Simulation summary

Formula & Space group & Method & Remark & Result & measured \\
\hline
tetragonal manganese metal & I4/mmm, #139 & DFT (LDA) & - & density of states within about 0.4 eV of the Fermi level 1.423 states/eV per atom; largest spin moment on one atom 1.323 μB & Mn (α): ordered moment = 1.9 μB (for Mn, site I) \\
AgPdMn2As2 & P-4m2 & DFT-PBE & not the ground state & density of states within about 0.2 eV of the Fermi level 0.517 states/eV per atom; spin polarisation near the Fermi level -27.83 %; largest spin moment on one atom 4.407 μB & - \\